Computed values

Si (P6₃/mmc, no. 194), hexagonal-diamond structure, in shear on (0001) along [2-1-10], other stresses relaxed by HSE06 on r2SCAN geometries (remark: on a coarse k-mesh that may miss the band edges) -> Eg at the highest stress reached with r2SCAN 0.00 eV
AlN (P6₃mc, no. 186), ordered alloy with boron at a site fraction x = 1/4 on the aluminum sublattice, wurtzite structure, neutral Al3BN4 cell of symmetry Cm, B fills whole (0001) planes, in tension along [0001], other stresses relaxed by HSE06 on r2SCAN geometries (remark: the cell distorts with no load, and only one orientation of that was followed; B has broken a bond, so the cell is no longer wurtzite; on a coarse k-mesh that may miss the band edges) -> band gap at the r2SCAN peak stress (highest occupied to lowest unoccupied level, zero if the solute adds carriers) 2.13 eV